Calculations on one N2 molecule in Y2O3 glass with rev-vdW-DF2 on r2SCAN+rVV10 geometries (remark: not checked against measurements; a learned potential made the glass; in some cells counted from a lower form of the glass) yield a ΔE_sol (free gas → lowest-energy site, negative if exothermic, median over 5 cells) of 0.34 eV.
With rev-vdW-DF2 on r2SCAN+rVV10 geometries, we obtain for one Ne atom in InGaZnO4 glass (remark: not checked against measurements; a learned potential made the glass) a ΔE_sol (free gas → lowest-energy site, negative if exothermic, median over 5 cells) of 0.69 eV.
Calculations on one Ne atom in HfAl2O5 glass with PBE0-D3(BJ) on r2SCAN+rVV10 geometries (remark: not checked against measurements; a learned potential made the glass) yield a ΔE_sol (free gas → lowest-energy site, negative if exothermic, median over 5 cells) of 0.65 eV.
With r2SCAN+rVV10, we obtain for one triplet O2 molecule in amorphous GeSe2 (remark: not checked against measurements; a learned potential made the glass; the search can miss sites where the gas takes an electron or reacts) a ΔE_sol (free gas → lowest-energy site, negative if exothermic, median over 5 cells) of -0.25 eV and an energy of solution from the free gas into the most stable site, zero-point energy included (negative if bound, median of 5 simulation cells) of -0.23 eV.